Within r2SCAN meta-GGA, La_Ti in a-Ti<sub>47</sub>N<sub>33</sub>O<sub>20</sub> (mean over sites) (remark: a learned potential made the glass) is found to have a Bader charge on the La atom of 1.65 e, a V<sub>B</sub>(La) of 16.9 Å3, a local moment on the La atom of 0 μB and a distance from La to its nearest neighbor of 2.33 Å.
Within r2SCAN meta-GGA, La_Nb in a-NbN (mean over sites) (remark: a learned potential made the glass) is found to have a Bader charge on the La atom of 1.47 e, a V<sub>B</sub>(La) of 17.2 Å3, a local moment on the La atom of 0 μB and a distance from La to its nearest neighbor of 2.35 Å.
Within r2SCAN meta-GGA, La on Si's site in ZrSi2 (space group Cmcm) (the lowest of the inequivalent sites) is found to have a Bader charge on La of 0.96 e, an atomic magnetic moment of lanthanum of 0 μB, an Ω<sub>rel</sub> of 22.5 Å3, a d<sub>min</sub>(La-Si) of 2.77 Å and a d<sub>min</sub>(La-Zr) of 2.87 Å.